In4Si3GeO14 (R-3m, rhombohedral) / hybrid DFT (HSE06) / strong optical absorption onset E_onset at 10 μm⁻¹ 5.686 eV / R at 589 nm 9.039 % / n at 589 nm 1.860 / k at 589 nm 0.000 / n at 193 nm 2.077 / k at 193 nm 0.223
NpCo2 (Fd-3m, cubic) / DFT-PBEsol / ΔH_f -0.01 eV atom⁻¹
Ba2Sc2P2O (I4/mmm, tetragonal) / DFT-PBEsol / ΔH_f -1.75 eV atom⁻¹
ruthenium monosilicide (RuSi) (Fm-3m, cubic) / DFT (LDA) (remark: doubtful) / mean magnitude of the group velocity on the Fermi surface 3.521 10⁵ m/s
TiSi3NbC5 (P3m1, trigonal) / MACE-MPA-0 (machine-learned potential) / ΔH_f -0.14 eV atom⁻¹
CrHgO2 (R-3m, rhombohedral), spins up-down-up-down / LDA (VWN) / magnetization M 0.00 μB per atom
Ba2TlSbO6 (R-3, rhombohedral) / DFT (r2SCAN) / cell volume per atom 14.9 Å3/atom
KAuS2O8 (P-1, triclinic) / HLE16 / theoretical minimum direct energy gap 1.745 eV
Al3InN4 (Pm-3m, cubic) / SCAN / median optical excitation energy 8.761 eV
Ba4Au2BiP (Pmmm, orthorhombic), +1.12% shear strain between [001] and [010] / hybrid DFT (HSE06) / theoretical minimum direct energy gap 0.925 eV / strain energy per atom 0.227 meV/atom / τ 0.185 GPa
CoIn3Ni4 (P4/mmm, tetragonal) / PET-OMat-S (machine-learned potential) / C44 64.85 GPa / ν_H 0.371
Pt3Ni5Ge3Si5 (Cm, monoclinic), at 6 GPa / hybrid DFT (HSE06) / cell volume per atom 13.1 Å3/atom